{"compound": "pristine Ru(0001)", "system": "tetrakis(dimethylamido)titanium adsorbed on a full inhibitor layer of bis(dimethylamino)dimethylsilane (bound by SiMe2(NMe2)2 → SiC6H17N2* + ½ H2; 1.9 per nm²), 1.57 nm² cell, gas at 10 Pa", "method": "transition-state theory on optB88-vdW//r2SCAN+rVV10", "remark": "not checked against measurements; with estimated vibrations", "log10(equilibrium coverage) of the molecularly adsorbed species at 250 °C, as a fraction of sites and with reactions neglected": -7.7}
{"compound": "an adlayer of atomic N on Si-terminated CoSi2(111)", "system": "1.12 nm² cell", "method": "RPBE//rev-vdW-DF2", "remark": "not checked against measurements; the surface itself rearranges; lies above a mixture of thinner and denser layers in rev-vdW-DF2", "average formation energy per adsorbed species at 3.6 per square nanometre, relative to N2 in the gas phase [eV]": 0.56}
{"compound": "P42/nmc tetragonal HfO2, Al on 12.5% of cation sites, compensating O vacancies on 3.12% of O sites", "system": "clamped to the polar phase's (001) plane at +2% biaxial strain, in its own lowest orientation, one quasi-random Hf28Al4O62 cell", "method": "r2SCAN+rVV10", "remark": "the tetragonal cell is distorted, and is tetragonal only on average", "volume per cation site [Å³]": 33.67, "average in-plane normal stress, (σ1 + σ2)/2, tension positive [GPa]": 4.7}
{"compound": "amorphous In-Ga-Zn-O (In:Ga:Zn = 4:2:3)", "system": "H atom (of a hydroxyl; nearest O at 0.981 and 2.02 Å; its O has Ga at 1.90 Å (which has 5 O), Zn at 1.96 Å (4 O)) at interstitial H (charge -1; as a hydroxyl; nearest metals Zn at 2.4 Å, Ga at 2.5 Å, Zn at 3.0 Å, In at 3.2 Å and Ga at 3.3 Å)", "method": "LAK on r2SCAN geometries", "remark": "such values missed their lab check, which had only other elements; a learned potential made the glass; it may ionize in a larger cell; metals trap two of the electrons, and in HSE06 such forms are almost never as stable as charge +1; includes a lasting rearrangement of the glass", "²H C_Q [MHz]": 0.248, "asymmetry ηQ of the quadrupole coupling tensor": 0.08}
{"compound": "reaction cyclo[CH(Si)CHCHCHCH]* → (Cp)* + Si* on Co/Si-terminated CoSi(100)", "method": "harmonic transition-state theory on r2SCAN+rVV10//rev-vdW-DF2", "remark": "the same calculation in rev-vdW-DF2 missed its lab check on barriers; the slab's lower magnetic state isn't used", "log10 k_fwd (s⁻¹) at 200 °C": 9.5, "log10 k_fwd (s⁻¹) at 300 °C": 10.2, "log10 k_fwd (s⁻¹) at 400 °C": 10.8, "log10 of the reverse rate coefficient in s⁻¹ per surface site at 300 °C, for unit coverages of the reacting species": 9.4}
{"compound": "BaTiO3 perovskite with 2 Al on Ti sites and 1 oxygen vacancy per 8 f.u.", "system": "lowest arrangement found, stress-free, space group P4mm", "method": "DFT-LDA", "remark": "not checked against measurements", "computed band-gap energy [eV]": 1.9}
{"compound": "gas-phase SiF(OH)2 fragmentation yielding SiF(OH) and OH", "method": "B2GP-PLYP-D3(BJ)//ωB97X-D3(BJ)", "remark": "not checked against measurements", "dissociation energy at 0 K [eV]": 3.41}
{"compound": "aqueous cleavage of the Si-O bond of Si(OH)3-OH by acetic acid", "system": "3 further explicit waters, etchant at 1 mol/L, associative path", "method": "LC-ωPBE-D3(BJ)/SMD//B3LYP-D4", "remark": "this method missed its lab check", "Gibbs free energy of association of the separated reactants into the reactant complex at 25 °C [kJ mol⁻¹]": 18.3, "Gibbs energy of activation for TS1 measured from the separated reactants (Si-O formation and H transfer, 25 °C) [kJ mol⁻¹]": 67.0, "Gibbs free energy at 25 °C of adduct intermediate Int1 referenced to the infinitely separated reactants [kJ mol⁻¹]": 51.3, "ΔG of the second intermediate vs. separated reactants (adduct, 25 °C) [kJ mol⁻¹]": 51.2, "Gibbs free energy of TS2 (Si–O bond cleavage) relative to the separated reactants at 25 °C [kJ mol⁻¹]": 68.1, "Gibbs energy ΔG of the post-reactive complex relative to the reactants at infinite separation (25 °C) [kJ mol⁻¹]": 33.9}
{"compound": "single gas-phase pair of neutral Fe and I atoms", "system": "lowest electronic state found, classical scattering by the repulsive part of the potential, I striking Fe at rest, by laboratory energy", "method": "scalar-relativistic r2SCAN", "remark": "not checked against measurements", "elastic stopping cross section at 327 eV [eV Å²]": 621, "elastic stopping cross section at 982 eV [eV Å²]": 1170, "elastic stopping cross section at 3272 eV [eV Å²]": 2090, "elastic stopping cross section at 9817 eV [eV Å²]": 3320}
{"compound": "amorphous SiO2 with 4.1 OH/nm²", "system": "HfCl4 adsorbed on a full inhibitor layer of butyl(dimethylamino)dimethylsilane (bound by SiMe2(nBu)(NMe2) + H* → SiC6H15* + C2H7N; 2.1 per nm²), less one molecule per cell,, 1.45 nm² cell", "method": "r2SCAN+rVV10", "remark": "not checked against measurements; one patch of a glass that a learned potential made; the slab has a lower form", "E_ads of the molecule (negative = bound) [eV]": -0.93}
{"compound": "diamond (carbon)", "system": "Fe_{i} defect, neutral, 2 unpaired electrons, 1e20 defects/cm³", "method": "PBEsol (partly with r2SCAN force constants) + T-matrix and Boltzmann transport", "remark": "the same calculation in r2SCAN missed its lab check; leaves out scattering by the defect's spin or reorientation; from a small supercell, whose images affect the defect strongly", "⟨τph-def⁻¹⟩ at 4 THz [ns⁻¹]": 3.9, "⟨τph-def⁻¹⟩ at 6 THz [ns⁻¹]": 54, "⟨τph-def⁻¹⟩ at 8 THz [ns⁻¹]": 510, "⟨τph-def⁻¹⟩ at 12 THz [ns⁻¹]": 170, "⟨τph-def⁻¹⟩ at 16 THz [ns⁻¹]": 210, "⟨τph-def⁻¹⟩ at 24 THz [ns⁻¹]": 200}
{"compound": "the gas-phase dissociation GaF2(OH)⁺ → GaF2⁺ + OH", "method": "ωB97M-V//ωB97X-D3(BJ)", "remark": "not checked against measurements", "dissociation energy at 0 K [eV]": 1.56}
{"compound": "loss of Cl⁻ from MoF2Cl2 on gas-phase electron attachment to leave neutral MoF2Cl", "method": "CCSD(T)//ωB97X-D3(BJ)", "remark": "not checked against measurements", "thermodynamic energy threshold E_thr at 0 K [eV]": -0.27}
{"compound": "gas-phase dissociative electron attachment e⁻ + SiCl3(NEt2) → SiCl3 + NEt2⁻", "method": "PBE0-D3(BJ)//ωB97X-D3(BJ)", "remark": "not checked against measurements", "thermodynamic energy threshold E_thr at 0 K [eV]": 3.36}
{"compound": "reaction Ti(NH2)CpCl* → TiCpCl* + NH2* on N/Ti-terminated TiN(100)", "method": "optB88-vdW//rev-vdW-DF2", "remark": "the same calculation in rev-vdW-DF2 missed its lab check", "intrinsic activation energy of the surface step, from the adsorbed reactant [eV]": 1.24}
{"compound": "organosilicate glass (SiCOH) with CH2 as a quarter of its bridges (modelled as Si32C16O48H32)", "system": "reaction Si-O + HF → Si-F + H-O of one molecule with one Si-O bond, mean over 3 typical bonds", "method": "rev-vdW-DF2 on r2SCAN+rVV10 geometries", "remark": "barely checked against measurements; the glass is a bond-switching model; probably about 0.2 eV too low, to judge by coupled cluster on molecules", "transition-state energy relative to the gas-phase molecule and pristine glass [eV]": 1.03, "ETS − E(lowest state of the molecule beside the bond) [eV]": 1.46}